DFT results

According to r²SCAN, the (1 1 0) surface of Pt3 S8 Ta2 [Pbam] (Pt-terminated, with S, S and Ta beneath) has an empty surface states below conduction bottom of 0.21 eV and a tensile surface stress averaged over directions of 0.0 N/m.
At the r²SCAN level, the (110) surface of Mn2GeS4 [Pnma] (ending in half a plane of Mn over 2 S, GeS2, Mn, half a plane of Mn and Mn) shows an empty surface states below conduction bottom of 0.46 eV and a tensile surface stress averaged over directions of -0.4 N/m.
At the r²SCAN level, the (1 0 0) surface of Mg1 O3 Sn2 [Pnma] (O-terminated, with O and Sn beneath) shows an empty surface states below conduction bottom of 0.41 eV and a tensile surface stress averaged over directions of 0.6 N/m.
According to r²SCAN+U, the (101) surface of Ba2InMoO6 [I4/mmm] (ending in half a plane of In over BaO3) has an empty surface states below conduction bottom of 0.11 eV and a tensile surface stress averaged over directions of 1.0 N/m.
According to r²SCAN, the (0 0 1) surface of Ca1 Co1 N1 [P4$_{2}$/mmc] (terminated by a half-occupied layer of Ca, with CoN beneath) (remark: The ionisation energy lies outside the usual range, so it may be wrong) has an empty surface states below conduction bottom of 0.25 eV and a tensile surface stress averaged over directions of -0.2 N/m.
According to r²SCAN, the (2 0 -1) surface of disodium cyanamide (Na$_{2}$CN$_{2}$) [C2/m] (N-terminated, with Na beneath) has an empty surface states below conduction bottom of 0.29 eV and a tensile surface stress averaged over directions of 0.4 N/m.
At the r²SCAN level, the (010) surface of BiMg2VO6 [Cmcm] (ending in half a plane of O over BiMg2) shows an empty surface states below conduction bottom of 1.75 eV and a tensile surface stress averaged over directions of -0.7 N/m.
According to r²SCAN+rVV10, the (0 1 1) surface of C$_{12}$H$_{12}$BIN$_{8}$Pb [P-1] (terminated by I (out of CNH$_{3}$I), with H, Pb, C (out of C$_{2}$H), N, a half-occupied layer of H, CH (out of C$_{2}$H), NH, C, C$_{2}$N, CNH$_{3}$ (out of CNH$_{3}$I) and CH beneath) has an empty surface states below conduction bottom of 0.36 eV and a tensile surface stress averaged over directions of 0.0 N/m.
At the r²SCAN level, the (11-20) surface of CuPt-ordered GaAs$_{0.5}$P$_{0.5}$ (Ga$_{2}$AsP-terminated, with Ga$_{2}$AsP beneath) shows an empty surface states below conduction bottom of 0.30 eV and a tensile surface stress averaged over directions of 0.6 N/m.
At the r²SCAN+rVV10 level, the (0 1 0) surface of Al2 As3 In1 [Cc] (InAlAs$_{2}$-terminated, with As beneath) shows an empty surface states below conduction bottom of 0.35 eV and a tensile surface stress averaged over directions of 0.5 N/m.
At the r²SCAN level, the (010) surface of BaSi6ON8 [Imm2] (ending in 2 N over N) shows an empty surface states below conduction bottom of 0.58 eV and a tensile surface stress averaged over directions of 0.7 N/m.
At the r²SCAN level, the (112) surface of Sr3TiO5 [I4/mcm] (ending in half a plane of Sr4O2 over 2 O) shows an empty surface states below conduction bottom of 1.30 eV and a tensile surface stress averaged over directions of -0.8 N/m.
According to r²SCAN+U, the (1 1 0) surface of thortveitite-type manganese(II) pyrophosphate (terminated by 2 O, with Mn beneath) has an empty surface states below conduction bottom of 0.38 eV and a tensile surface stress averaged over directions of 2.3 N/m.
At the r²SCAN level, the (2 2 1) surface of Cu1 Mg1 O2 [Cmme] (terminated by a half-occupied layer of O, with a half-occupied layer of Cu, a half-occupied layer of O and Mg$_{2}$O$_{2}$ beneath) shows an empty surface states below conduction bottom of 0.43 eV and a tensile surface stress averaged over directions of 1.4 N/m.
At the r²SCAN level, the (0001) surface of Ag1 Al1 F6 Mg1 [P-31c] (terminated by a half-occupied layer of Ag, with 3 F beneath) shows an empty surface states below conduction bottom of 0.80 eV and a tensile surface stress averaged over directions of -0.5 N/m.
At the r²SCAN level, the (1 0 3) surface of Er1 Li1 O2 [I4$_{1}$/amd] (Er-terminated, with O beneath) (remark: 4f levels left out) shows an empty surface states below conduction bottom of 1.72 eV and a tensile surface stress averaged over directions of 0.5 N/m.
According to r²SCAN+rVV10, the (1 0 1) surface of Br3 In1 Mg1 [Pnma] (In-terminated, with Br, In, 2 Br and Mg beneath) has an empty surface states below conduction bottom of 0.33 eV and a tensile surface stress averaged over directions of 0.2 N/m.
At the r²SCAN level, the (1 1 0) surface of chalcopyrite CuBSe$_{2}$ [I-42d] (Se-terminated, with CuB beneath) shows an empty surface states below conduction bottom of 0.63 eV and a tensile surface stress averaged over directions of 1.6 N/m.
At the r²SCAN+rVV10 level, the (1 1 0) surface of Ag1 Bi1 K2 [Cmcm] (K-terminated, with Bi beneath) shows an empty surface states below conduction bottom of 0.10 eV and a tensile surface stress averaged over directions of 0.0 N/m.
According to r²SCAN+rVV10, the (1 1 0) surface of Ca2 F1 Sb1 [Cmce] (F-terminated, with Ca beneath) has an empty surface states below conduction bottom of 0.44 eV and a tensile surface stress averaged over directions of 0.1 N/m.
According to r²SCAN, the (1 2 0) surface of copper selenate (CuSeO$_{4}$) [P2$_{1}$/m] (O-terminated, with O beneath) has an empty surface states below conduction bottom of 0.38 eV and a tensile surface stress averaged over directions of 0.9 N/m.
According to r²SCAN+U, the (0 1 0) surface of O7 P2 V1 Zn1 [P2$_{1}$/c] (Zn-terminated, with V beneath) has an empty surface states below conduction bottom of 1.05 eV and a tensile surface stress averaged over directions of -0.5 N/m.
At the r²SCAN level, the (111) surface of Ba2CuTeO6 [P-1] (ending in Ba over O) shows an empty surface states below conduction bottom of 0.33 eV and a tensile surface stress averaged over directions of 0.2 N/m.
According to r²SCAN, the (1 0 1) surface of Ba1 Pt2 S3 [P4$_{1}$2$_{1}$2] (terminated by a half-occupied layer of Pt, with Ba beneath) has an empty surface states below conduction bottom of 1.10 eV and a tensile surface stress averaged over directions of 0.5 N/m.
According to r²SCAN, the (110) surface of PtSnO4 [I41md] (ending in 2 O over PtSn) has an empty surface states below conduction bottom of 0.54 eV and a tensile surface stress averaged over directions of 2.1 N/m.
According to r²SCAN, the (0 1 0) surface of Pt2 Sc1 Sn2 V1 [Pmn2$_{1}$] (ScSn-terminated, with Pt beneath) has an empty surface states below conduction bottom of 0.12 eV and a tensile surface stress averaged over directions of 1.1 N/m.
According to r²SCAN, the (1 0 1) surface of chalcopyrite cadmium germanium phosphide [I-42d] (terminated by a half-occupied layer of P, with Cd beneath) has an empty surface states below conduction bottom of 0.48 eV and a tensile surface stress averaged over directions of 2.5 N/m.
At the r²SCAN+rVV10 level, the (1 1 1) surface of antifluorite rubidium monoxide [Fm-3m] (Rb-terminated, with O beneath) (remark: The ionisation energy lies outside the usual range, so it may be wrong) shows an empty surface states below conduction bottom of 0.92 eV and a tensile surface stress averaged over directions of 1.1 N/m.
At the r²SCAN level, the (0 0 1) surface of Co1 Cu2 O2 Se2 Sr2 [I4/mmm] (terminated by a half-occupied layer of Cu, with Se beneath) shows an empty surface states below conduction bottom of 0.12 eV and a tensile surface stress averaged over directions of 0.1 N/m.
According to r²SCAN+U, the (0 1 0) surface of serrabrancaite (MnPO$_{4}$·H$_{2}$O) (terminated by 2 O, with 2 H and P beneath) has an empty surface states below conduction bottom of 0.79 eV and a tensile surface stress averaged over directions of 1.5 N/m.
At the r²SCAN+rVV10 level, the (1 2 1) surface of As2 Ba1 Ga2 [P2$_{1}$/c] (Ga-terminated, with Ga and BaGaAs beneath) shows an empty surface states below conduction bottom of 0.30 eV and a tensile surface stress averaged over directions of 0.3 N/m.
At the r²SCAN level, the (11-20) surface of Al1 La3 S7 Zn1 [P6$_{3}$] (La-terminated, with S beneath) shows an empty surface states below conduction bottom of 0.12 eV and a tensile surface stress averaged over directions of 0.3 N/m.